r2SCAN predicts that a neutral vacancy on the germanium sublattice (next to 6 Pd, 2 Ti and 1 W) in orthorhombic Ti₂WPd₃Ge₃ [#38] (36-atom cell, from the pure elements) has a defect formation enthalpy ΔHf of 1.4 eV.